First-principles data

1. CuAu-ordered InGaSb2: PET-MAD-S 1.6 (machine-learned potential) energy relative to the ordered R3m structure -4.752 meV per atom
2. Al2 As3 Bi2 I3, ultrathin sheet: DFT (r2SCAN) (remark: doubtful) ionization energy 5.28 eV
3. Bi1 O6 Pb2 Ta1 [R-3], -1% uniaxial strain along [11-20]: HSE06@PBE calculated direct band gap 3.006 eV
4. Ta2NbWSe8 [P2/m]: PET-MAD-S 1.6 (machine-learned potential) polycrystalline shear modulus in the Voigt-Reuss-Hill approximation 56.42 GPa, VRH-averaged elastic modulus E 125.6 GPa, Poisson's ratio (Voigt–Reuss–Hill average) 0.113, polycrystalline P-wave velocity 4.037 km s⁻¹, aggregate shear-wave velocity VS 2.666 km s⁻¹, Debye temperature (elastic) 309.4 K
5. Sn7Ge3Si6 [Pm], -1.5% biaxial strain in the (010) plane: DFT (r2SCAN) maximum first-shell bond length around germanium 2.649 angstrom, out-of-plane strain ε⊥ for the (010) orientation 1.203 %
6. SiC (silicon carbide) [R-3m]: DFT (r2SCAN) polycrystalline shear modulus in the Voigt-Reuss-Hill approximation 177.1 GPa, VRH-averaged elastic modulus E 412.2 GPa, c11 497.5 GPa, c12 77.53 GPa, c13 42.12 GPa [experiment: SiC (phase not stated): shear modulus = 200 GPa (ceramic); SiC (α, P63mc): Young's modulus = 400 GPa (ceramic, sintered)]
7. Ga1 Si1 [I-4m2]: MACE-MPA-0 (machine-learned potential) volume 16.8 A^3/atom
8. GaAlN2 [P3m1], +6.75% shear strain between [11-20] and [1-100]: DFT (LDA) average nearest-neighbor distance ⟨dNN⟩ 1.890 angstrom, min. Al–1NN distance 1.882 angstrom, maximum first-shell bond length around aluminum 1.908 angstrom
9. BaYCrO4 [Pnma]: PBE+U total magnetic moment per atom 0.00 μB/atom
10. C2 F1 Sc3 [P-3m1]: DFT (PBEsol) (remark: without LO-TO splitting) maximum zone-center phonon frequency (no LO-TO splitting) 641 cm⁻¹
11. Ba1 O6 Pb1 Ru2 [I-42m]: DFT (PBEsol) volume 12.4 A^3/atom
12. CdCoO2 [R-3m]: DFT (PBEsol) (remark: doubtful: the average over energy may be far from the value at the Fermi level itself, and can even change the other way) density of electronic states g(E) within roughly 0.2 eV on either side of the Fermi level 0.931 states/eV per atom
13. TaO2, sheet: DFT (PBEsol) density of electronic states g(E) within roughly 0.2 eV on either side of the Fermi level 0.881 states/eV per atom
14. Ag2 Ni3 Sn2 [C2/m], +0.75% uniaxial strain along [010]: DFT (PBE) maximum first-shell bond length around silver 2.876 angstrom, average transverse strain -0.267 %
15. α-SnO [P4/nmm]: DFT (LDA) lowest ω_opt(Γ) (< 0 if imaginary) 115.5 cm⁻¹
16. MnTe [Fm-3m]: hybrid DFT (HSE06) maximum local spin moment 4.427 Bohr magnetons [experiment: MnTe (NiAs type, P63/mmc): ordered moment = 5 μB (for Mn)]